SnPbGe4Si10 (space group Amm2), +1.5% biaxial strain in the (010) plane, other dimensions held
functional: GLLB-SC
computed energy band gap: 0.64 eV

CdMnTe2 (space group Cm)
functional: r2SCAN meta-GGA
a: 7.863 Å
unit-cell parameter b: 4.575 Å
length of lattice vector c: 7.884 Å
calculated density: 5.247 g cm⁻³
mean distance to the closest neighbouring atom: 2.762 Å
cell angle beta (conventional cell): 109.4 degrees

Pb2LaNbO6 (space group C2/m)
functional: r2SCAN meta-GGA
enthalpy of formation: -2.50 eV per atom

Li8SnGeO8 (space group Amm2), +4.5% shear strain between [010] and [001]
functional: PET-MAD-S 1.6 (machine-learned potential)
strain energy: 2.555 meV/atom
τ_shear: 1.854 GPa

SrTl2As2 (space group R-3m)
functional: WC
enthalpy of formation: -0.41 eV per atom

FeAu3F7 (space group Cmmm)
functional: r2SCAN meta-GGA
magnetic moment: 0.37 μB/atom

Pb2UP2O10 (space group C2/m)
functional: MACE-MPA-0 (machine-learned potential)
remark: doubtful: it relaxed to a cell whose proportions differ from the given one's by over 8%; without LO-TO splitting
highest optical phonon frequency at Γ: 1013 1/cm

MgBH5 (space group C2/c)
functional: HSE06 hybrid DFT
V/N: 8.9 Å3/atom

C3Cl3N3 (space group C2/c), at 8 GPa
functional: DFT-LDA
hole effective mass mh* harmonically averaged over directions: 1.315 m₀

HfZrSnTe6 (space group P3m1), +0.8% biaxial strain in the (11-20) plane
functional: HSE06 hybrid DFT
computed energy band gap: 0.00 eV

BaAlBr6 (space group Fm-3m), at 1.5 GPa
functional: DFT (PBEsol)
V/N: 41.5 Å3/atom

ZnSnCl6 (space group R-3), +3% biaxial strain in the (0001) plane
functional: TASK
computed direct band gap: 2.950 eV